DFT results

When BaPd2Sb2 (I4/mmm) is calculated with r²SCAN, the net magnetic moment μ is 0.00 μB per atom.
When monoclinic HgPt4Se2S3 (C2/c, no. 15) is calculated with r2SCAN+rVV10, the net magnetic moment μ is 0.00 μB per atom.